Calculated properties

orthorhombic LaZnGa (space group Ima2) / rev-vdW-DF2 (remark: doubtful: it includes the strain energy of another functional's geometry) / energy of formation: -0.56 eV per atom
CsBrF6 (space group R-3m) / r²SCAN / energy of formation: -1.63 eV per atom